{"formula": "hafnium gold arsenide (Hf6AuAs2)", "sg": "P-62m", "xc": "r²SCAN", "ħω_p [eV]": 3.30, "root mean square (RMS) electron velocity on the Fermi surface [×10⁵ m/s]": 4.09, "ρ_0 × λ [×10⁻¹⁶ Ω m²]": 18.9, "lowest plasma frequency ω_p [eV]": 1.93, "maximum plasma frequency [eV]": 5.02, "resistivity–mean free path product along the best axis [×10⁻¹⁶ Ω m²]": 8.12}